Calculations on orthorhombic CoH2Sc (Pmmm) with DFT-PBE yield an electronic density of states near the Fermi level (within about 0.2 eV) of 0.560 states/eV per atom, a Fermi-surface average of vF of 3.051 10⁵ m/s, a near-EF spin polarization of 3.77 % and a largest on-site spin moment of 0.279 Bohr magnetons. With rSCAN, we obtain for hexagonal HfN2Ta (P-6m2) an electronic density of states near the Fermi level (within about 0.2 eV) of 0.315 states/eV per atom and a Fermi-surface average of vF of 4.989 10⁵ m/s. Calculations on fluorite-type Al2Cu (Fm-3m) with DFT-PBE yield an electronic density of states near the Fermi level (within about 0.2 eV) of 0.286 states/eV per atom and a Fermi-surface average of vF of 11.45 10⁵ m/s. With DFT-PBE, we obtain for orthorhombic CoFe7 (Cmmm) (shear strain of +2.4% between the [010] and [001] directions) an electronic density of states near the Fermi level (within about 0.2 eV) of 0.854 states/eV per atom, a near-EF spin polarization of 17.19 %, a largest on-site spin moment of 2.563 Bohr magnetons, an energy difference ΔE with respect to the unstrained lattice of 1.076 meV/atom and a tangential stress of 1.286 GPa. With DFT (LDA), we obtain for rhombohedral ordered GaTe0.5S0.5 (R-3m) an electronic density of states near the Fermi level (within about 0.2 eV) of 0.434 states/eV per atom, a Fermi-surface average of vF of 8.297 10⁵ m/s, a G_Hill of 24.72 GPa, an aggregate Young's modulus Y (VRH) of 66.07 GPa, an elastic tensor component C11 of 102.5 GPa and an elastic tensor component C12 of 53.23 GPa. With DFT (r2SCAN), we obtain for α-Sr2CrO4 (I4/mmm) an electronic density of states near the Fermi level (within about 0.2 eV) of 0.373 states/eV per atom, a near-EF spin polarization of 100 % and a largest on-site spin moment of 1.643 Bohr magnetons. Calculations on hexagonal AgAl (P-6m2) with DFT-PBE yield an electronic density of states near the Fermi level (within about 0.2 eV) of 0.241 states/eV per atom and a Fermi-surface average of vF of 9.911 10⁵ m/s. With DFT (r2SCAN), we obtain for orthorhombic LuSi (Cmcm) (remark: doubtful) an electronic density of states near the Fermi level (within about 0.2 eV) of 0.419 states/eV per atom and a Fermi-surface average of vF of 5.523 10⁵ m/s.